Simulation summary

Q: What does HSE06 hybrid DFT give for Ca4SbBr5 (C2/m, no. 12)?
A: The calculated band gap is 2.2 eV.